Computed values

r2SCAN meta-GGA run on ScSi (scandium monosilicide) (Pnma) finished: volumetric mass density = 3.36 g cm⁻³, decomposition energy (negative if stable) = 6 meV atom⁻¹, E_coh = 5.21 eV per atom, total DOS at the Fermi energy = 0.45 per eV per atom; vs lab value: ScSi (CrB type, Cmcm): density 3.36 g/cm³
r2SCAN meta-GGA run on BeCdGe2N4 (I-4) finished: volumetric mass density = 6.03 g cm⁻³, decomposition energy (negative if stable) = 133 meV atom⁻¹, E_coh = 4.27 eV per atom
r2SCAN+rVV10 run on Ag2InY (Fm-3m) finished: volumetric mass density = 8.43 g cm⁻³, decomposition energy (negative if stable) = -28 meV atom⁻¹, E_coh = 3.75 eV per atom, total DOS at the Fermi energy = 0.33 per eV per atom
r2SCAN+U run on Fe2Ge3O8 (P4_32_12) finished: volumetric mass density = 5.30 g cm⁻³, decomposition energy (negative if stable) = 35 meV atom⁻¹